| Compound | Space group | System | Theory | Result |
|---|---|---|---|---|
| Hf$_3$Ni$_2$Si$_3$ | Cmcm, no. 63 | -1% equibiaxial strain in (001) | PET-OMat-S (machine-learned potential) | strain energy E$_s$ 3.071 meV/atom; average in-plane normal stress (+ tensile, − compressive) -3.242 GPa |
| Cu$_2$O | Pn$\bar{3}$m, no. 224 | +2.4% (111) biaxial strain, out-of-plane dimension fixed | PET-OMAD-S (machine-learned potential) | strain energy E$_s$ 10.85 meV/atom; average in-plane normal stress (+ tensile, − compressive) 5.420 GPa |
| Pb2TiSnO6 | Pmm2 | +1% biaxial strain in the (100) plane | DFT (PBEsol) | strain energy E$_s$ 1.449 meV/atom; average in-plane normal stress (+ tensile, − compressive) 2.011 GPa |
| La4B2N5 | C2/m | +0.8% uniaxial strain along [100] | CHGNet 0.3.0 (machine-learned potential) | strain energy E$_s$ 0.194 meV/atom; longitudinal stress in uniaxial tension (+) or compression (−) 0.439 GPa |
| HfZrSnS$_6$ | P3m1, no. 156 | +0.75% equibiaxial strain in (0001) | PBE+D3(BJ) | strain energy E$_s$ 1.145 meV/atom; average in-plane normal stress (+ tensile, − compressive) 1.179 GPa |
| SnGeO4 | I-4m2 | +2.4% uniaxial strain along [001], other dimensions held | r2SCAN meta-GGA | strain energy E$_s$ 4.736 meV/atom; longitudinal stress in uniaxial tension (+) or compression (−) 5.733 GPa |
| ZrTi$_4$N$_5$ | I4/m, no. 87 | +1% equibiaxial strain in (001) | MACE-MPA-0 (machine-learned potential) | strain energy E$_s$ 3.300 meV/atom; average in-plane normal stress (+ tensile, − compressive) 5.055 GPa |
| W$_4$GeSi$_7$ | Pm, no. 6 | -1.6% equibiaxial strain in (001) | MACE-MPA-0 (machine-learned potential) | strain energy E$_s$ 14.41 meV/atom; average in-plane normal stress (+ tensile, − compressive) -10.79 GPa |
| HfTi$_5$C$_3$N$_3$ | Pm, no. 6 | shear strain of +3% between the [001] and [010] directions | PET-OMat-S (machine-learned potential) | strain energy E$_s$ 5.126 meV/atom; shear component of the stress tensor 5.341 GPa |
| alpha-Ga$_2$O$_3$ | - | -1.2% equibiaxial strain in (0001) | GFN1-xTB (tight binding) | strain energy E$_s$ 2.877 meV/atom; average in-plane normal stress (+ tensile, − compressive) -3.729 GPa |
| TiO$_2$ | P3$_2$21, no. 154 | +0.8% equibiaxial strain in (0001) | rev-vdW-DF2 | strain energy E$_s$ 9.945 meV/atom; average in-plane normal stress (+ tensile, − compressive) 1.373 GPa |
| SnSiO4 | Pc | +2% biaxial strain in the (001) plane | TPSS | strain energy E$_s$ 2.736 meV/atom; average in-plane normal stress (+ tensile, − compressive) 1.583 GPa |
| Ge$_2$Sc$_2$Te$_5$ | P$\bar{3}$m1, no. 164 | -2.4% equibiaxial strain in (0001) | rVV10 | strain energy E$_s$ 8.989 meV/atom; average in-plane normal stress (+ tensile, − compressive) -2.080 GPa |
| zincblende AlN | - | +0.8% [111] uniaxial strain | DFT (PBE) | strain energy E$_s$ 0.847 meV/atom; longitudinal stress in uniaxial tension (+) or compression (−) 3.238 GPa |
| Te$_6$O$_{11}$Br$_2$ | Cmcm, no. 63 | shear strain of +1.5% between the [001] and [010] directions | MACE-MPA-0 (machine-learned potential) | strain energy E$_s$ 0.104 meV/atom; shear component of the stress tensor 0.121 GPa |
| MgCd$_2$Zn$_2$Te$_5$ | Imm2, no. 44 | +2% (001) biaxial strain, out-of-plane dimension fixed | PET-OMAD-S (machine-learned potential) | strain energy E$_s$ 6.725 meV/atom; average in-plane normal stress (+ tensile, − compressive) 1.653 GPa |
| Cs$_2$LiInCl$_6$ | R$\bar{3}$m, no. 166 | +1.6% equibiaxial strain in (0001) | PET-OMAD-S+D3(BJ) (machine-learned potential) | strain energy E$_s$ 1.909 meV/atom; average in-plane normal stress (+ tensile, − compressive) 0.712 GPa |
| AgCoAl | I4mm, no. 107 | +3% equibiaxial strain in (001) | MACE-MPA-0 (machine-learned potential) | strain energy E$_s$ 7.866 meV/atom; average in-plane normal stress (+ tensile, − compressive) 2.879 GPa |
| KFeCr$_2$O$_8$ | C2/m, no. 12 | +1% equibiaxial strain in (001) | SevenNet-l3i5 (machine-learned potential) | strain energy E$_s$ 0.758 meV/atom; average in-plane normal stress (+ tensile, − compressive) 0.748 GPa |
| Sc$_5$PtSb$_3$ | P6$_3$/mcm, no. 193 | +3% (0001) biaxial strain, out-of-plane dimension fixed | MACE-MPA-0 (machine-learned potential) | strain energy E$_s$ 23.11 meV/atom; average in-plane normal stress (+ tensile, − compressive) 5.314 GPa |
| Au$_2$P$_3$ | C2/m, no. 12 | -0.8% [010] uniaxial strain | DFT (PBEsol) | strain energy E$_s$ 0.421 meV/atom; longitudinal stress in uniaxial tension (+) or compression (−) -0.875 GPa |
| ScAlO$_3$ | C2/m, no. 12 | -1.6% equibiaxial strain in (001) | MACE-MPA-0 (machine-learned potential) | strain energy E$_s$ 6.372 meV/atom; average in-plane normal stress (+ tensile, − compressive) -5.598 GPa |
| BiSb3SeTe5 | R3m | -3% uniaxial strain along [1-100] | PBE+D3(BJ) | strain energy E$_s$ 4.640 meV/atom; longitudinal stress in uniaxial tension (+) or compression (−) -1.575 GPa |
| rocksalt YAs | Fm$\bar{3}$m, no. 225 | -1.5% [001] uniaxial strain | CHGNet 0.3.0 (machine-learned potential) | strain energy E$_s$ 1.577 meV/atom; longitudinal stress in uniaxial tension (+) or compression (−) -1.363 GPa |
| Nb$_2$TiVO$_8$ | Cm, no. 8 | +1.5% [001] uniaxial strain | CHGNet 0.3.0 (machine-learned potential) | strain energy E$_s$ 0.879 meV/atom; longitudinal stress in uniaxial tension (+) or compression (−) 1.360 GPa |
| Ga4PAs3 | I-42m | -4.5% biaxial strain in the (001) plane, other dimensions held | PET-OMat-S (machine-learned potential) | strain energy E$_s$ 46.83 meV/atom; average in-plane normal stress (+ tensile, − compressive) -8.000 GPa |
| 2H-AuAlO2 | P63/mmc | +0.5% biaxial strain in the (0001) plane | DFT (PBEsol) | strain energy E$_s$ 0.509 meV/atom; average in-plane normal stress (+ tensile, − compressive) 1.835 GPa |
| MgZnO$_2$ | P3m1, no. 156 | -0.75% [0001] uniaxial strain | PET-OMat-S (machine-learned potential) | strain energy E$_s$ 0.248 meV/atom; longitudinal stress in uniaxial tension (+) or compression (−) -0.848 GPa |
| tetradymite-type Sb$_2$SeTe$_2$ | R$\bar{3}$m, no. 166 | +3% [11$\bar{2}$0] uniaxial strain | DFT-LDA | strain energy E$_s$ 4.924 meV/atom; longitudinal stress in uniaxial tension (+) or compression (−) 1.793 GPa |
| ZnSnF6 | Pm | -4.5% biaxial strain in the (100) plane | r2SCAN+rVV10 | strain energy E$_s$ 20.34 meV/atom; average in-plane normal stress (+ tensile, − compressive) -4.824 GPa |
| SrCaTi$_2$O$_6$ | I$\bar{4}$2m, no. 121 | +0.5% [110] uniaxial strain | r2SCAN meta-GGA | strain energy E$_s$ 0.201 meV/atom; longitudinal stress in uniaxial tension (+) or compression (−) 1.357 GPa |
| Cd3Se2Te | P3m1 | +1.2% shear strain between [1-100] and [11-20] | PET-MAD-S 1.6 (machine-learned potential) | strain energy E$_s$ 0.182 meV/atom; shear component of the stress tensor 0.184 GPa |